{"compound": "gaseous IrO2", "system": "10 Pa partial pressure, N2 buffer gas at 100 Pa", "method": "unimolecular rate theory on CCSD(T)//PBE0-D3(BJ)", "remark": "the same calculation in ωB97M-V missed its lab check on main-group rates; a large T1 diagnostic; the program warned about an electronic state", "log10 of the total rate of unimolecular breakdown in one step, in s⁻¹, at 100 °C": -57.3, "log10 of the total rate of unimolecular breakdown in one step, in s⁻¹, at 200 °C": -43.2, "log10 of the total rate of unimolecular breakdown in one step, in s⁻¹, at 300 °C": -34.0, "log10 of the total rate of unimolecular breakdown in one step, in s⁻¹, at 400 °C": -27.6}